DFT results

[r²SCAN+rVV10] CdSb2 (I4_122, no. 98): bulk modulus = 36 GPa
[DFT-r2SCAN] RuReP (P-62m, no. 189): bulk modulus = 295 GPa
[r²SCAN+U] NaMnO2 (sodium manganese dioxide) (I4_1/amd, no. 141): bulk modulus = 120 GPa
[r²SCAN+rVV10] ordered Ba0.75Sr0.25B2O4 (P2, no. 3): bulk modulus = 70 GPa
[DFT-r2SCAN] NaBC2 (C2, no. 5): bulk modulus = 142 GPa
[DFT-r2SCAN] AlPd4Ti4Mg (P4/mmm, no. 123): bulk modulus = 127 GPa
[DFT-r2SCAN] antiperovskite Pd3YB: bulk modulus = 154 GPa
[r²SCAN+rVV10] PbSbO2I (Cmcm, no. 63): bulk modulus = 51 GPa
[DFT-r2SCAN] Lu7P3S6 (P-31m, no. 162), no spin: bulk modulus = 66 GPa
[DFT-r2SCAN] Ni8Mg2CeB (R-3m, no. 166): bulk modulus = 160 GPa
[DFT-r2SCAN] RuLu (Pm-3m, no. 221): bulk modulus = 136 GPa
[DFT-r2SCAN] CmB3C3 (Pm-3n, no. 223): bulk modulus = 261 GPa